{"compound": "the gas-phase dissociative electron attachment e⁻ + InF2(OH) → InF(OH)⁻ + F", "method": "B2GP-PLYP-D3(BJ)//ωB97X-D3(BJ)", "remark": "not checked against measurements", "thermodynamic energy threshold E_thr at 0 K [eV]": 1.58}
{"compound": "CH3CH adsorbed on the Mo (111) facet", "method": "optB88-vdW//rev-vdW-DF2", "remark": "the same calculation in rev-vdW-DF2 missed its lab check", "ΔE_f [CH4(g)/H2(g) reference] [eV]": 1.15}
{"compound": "gaseous MnCl(CO)5", "system": "name: pentacarbonylchloromanganese", "method": "binary-encounter-Bethe (BEB) theory on Hartree-Fock orbitals with an ωB97M-V threshold", "remark": "not checked against measurements; its ionization threshold is unsure; Hartree-Fock's electronic state may differ from DFT's", "total electron-impact ionization cross section at 10 eV [Å²]": 0.346, "total electron-impact ionization cross section at 12 eV [Å²]": 0.956, "total electron-impact ionization cross section at 15 eV [Å²]": 2.26, "total electron-impact ionization cross section at 20 eV [Å²]": 4.65, "total electron-impact ionization cross section at 30 eV [Å²]": 10.3, "total electron-impact ionization cross section at 50 eV [Å²]": 16.1}
{"compound": "ZB gallium monoarsenide", "system": "F at the As position, charge +1, spin 1/2, about Cs symmetry, nucleus: As with 4 Ga at 2.44 to 2.46 Å, 2.45 Å from the atom with the most spin, mean of 2 alike", "method": "DD-PBE0 on HSE06 geometries", "remark": "this charge is never the stable one", "arsenic-75 quadrupolar coupling constant C_Q [MHz]": 19.4, "Voronoi atomic spin population ρ [electrons]": 0.056}